DFT results

* Co1 Fe6 Pt1 [P4/mmm]: SCAN total magnetic moment per atom 2.42 Bohr magnetons per atom
* ZnAlGaSe4 [Imma]: r2SCAN meta-GGA heat of formation -0.79 eV/atom
* Ag1 Au1 Zr6 [I4/mmm]: PET-OMat-S (machine-learned potential) lowest optical phonon frequency at Γ (imaginary shown as negative) 69.84 cm⁻¹
* F6 K1 Rh1 (11-20) [R-3], 7.5-Å-thick slab: HSE12s largest single-site spin moment (m_max) 1.286 μB
* Cd1 Mg2 Se3 [Cc]: r2SCAN meta-GGA lattice parameter a 7.355 Å, b lattice parameter 12.74 Å, cell parameter along the c axis 7.360 Å
* Ga1 In1 P1 Sb1 (11-20) [P3m1], 4.2-Å-thick slab: r2SCAN meta-GGA calculated band-gap energy 1.62 eV
* wurtzite-stannite Ag2ZnSiS4 (110), 10.0-Å-thick slab: DFT (PBEsol) specific surface energy 0.23 J/m2
* La2VIr4Si3 [P-4m2], neutral Ir vacancy (site 2 of 3), 30-atom cell: HSE06 hybrid DFT electronic DOS in a window of about ±0.4 eV centered on the Fermi energy 0.424 states/eV per atom, spin polarisation of the electronic states near the Fermi level -5.86 %, total spin magnetic moment of the cell 4.762 μB, largest single-site spin moment (m_max) 1.482 μB
* C1 Ti2 (100) [Pnma], 9.9-Å-thick slab: DFT-LDA vacuum work function 2.69 eV
* Sb2 Zn1 (001) [P21/c], 8.6-Å-thick slab: HSE06 hybrid DFT electron affinity 3.65 eV
* In3 Lu1 Ni3 Y2 [Amm2]: r2SCAN meta-GGA heat of formation -0.56 eV/atom
* CuAl2-type FeSn2: DFT (PBEsol) (remark: not the ground state) total magnetic moment per atom 0.45 Bohr magnetons per atom
* Ga1 Ti3 (111) [Pm-3m], 11.5-Å-thick slab: HSE06 hybrid DFT (remark: doubtful: it includes the strain energy of another functional's geometry) specific surface energy 2.07 J/m2
* Al1 Cu6 Zn5 (010) [Cmmm], 12.6-Å-thick slab: r2SCAN meta-GGA specific surface energy 1.36 J/m2
* Ge2 Ta2 Ti1 (100) [P4/mbm], 13.4-Å-thick slab: v2-sregTM electronic DOS in a window of about ±0.2 eV centered on the Fermi energy 0.617 states/eV per atom
* Ge2 Si5 (100) [C2/m], H-terminated 15.7 Å slab: DFT (PBEsol) ionization potential (IP) 4.57 eV
* B2 Ba1 Mg1 O5 [C2], La_{Ba}, substitution level 1/6: HSE06 hybrid DFT calculated maximum bandgap in the neighbourhood of the Fermi energy 5.883 eV, calculated electronic gap between occupied and empty levels 0.000 eV
* MgZn3Se2TeS [Cm]: PET-OMat-S (machine-learned potential) heat of formation -0.77 eV/atom
* Ni1 Ru4 Si5 (100) [C2/m], 5.9-Å-thick slab: TM (remark: doubtful: it includes the strain energy of another functional's geometry) specific surface energy 2.21 J/m2
* Cr1 Fe2 V1 (110) [F-43m], 4.0-Å-thick slab: SOGGA electronic DOS in a window of about ±0.2 eV centered on the Fermi energy 1.244 states/eV per atom, spin polarisation of the electronic states near the Fermi level 1.19 %, largest single-site spin moment (m_max) 1.724 μB
* Co4 Fe1 Ni7 (001) [P-1], 6.0-Å-thick slab: HSE03 (remark: doubtful: it includes the strain energy of another functional's geometry) specific surface energy 1.69 J/m2
* S4 Sn1 Te1 [Pmn21], Ga_{Te}, substitution level 1/4: r2SCAN+D3(BJ) ΔE_sub -1.48 eV
* Cl2 Ti1 [R3m], two-dimensional crystal, 1L nanosheet: HSE06+D3(BJ) calculated band-gap energy 1.44 eV
* ordered ScSe0.5S0.5 [R3m]: HSE06 hybrid DFT (remark: doubtful: the average over energy may be far from the value at the Fermi level itself, and can even change the other way) electronic DOS in a window of about ±0.4 eV centered on the Fermi energy 0.218 states/eV per atom